According to TASK, an O atom in an interstitial position near the boundary between orthorhombic Hf0.5Zr0.5O2(100) and amorphous SiO2 (1.2 Å deep in a-SiO2 from interface 1, 1 O + 1 Si bonded in charge state +2, 1 Hf + 1 Si bonded in charge state -2) (remark: one site in one model; one charge is only metastable; includes a wider rearrangement of the stack; the defect moves or rebonds away from this site; its depth differs with its charge; the same calculation in HSE06 missed its lab check) has a transition level above valence band of orthorhombic Hf0.5Zr0.5O2 (+2/+1) of -0.76 eV.